| crystal | symmetry | theory | remark | result |
|---|---|---|---|---|
| ordered NaSn0.5Ge0.5F2Br | Pm, No. 6 | GGA-PBEsol | doubtful: the cell and its end members may not have kept one structure | energy relative to the composition-weighted average of NaSnF2Br and NaGeF2Br in their P21/m forms 2.732 meV per atom |
| Al2Ga3N2P3 | I-4m2, No. 119 | PET-OMAD-S (machine-learned potential) | - | mean atomic volume 16.0 Å³/atom |